aqueous oxidation of the Si-Si bond of Si(OH)3-SiH2CH3 (a cluster model of carbon-doped silicon) by peracetic acid, 3 extra explicit H2O, [etchant] = 1 M, multistep oxidation pathway / B3LYP-D4/C-PCM (remark: this method missed its lab check) / increase in Gibbs energy at 25 °C across the pair of points setting the barrier in ωB97M-V 56.9 kJ/mol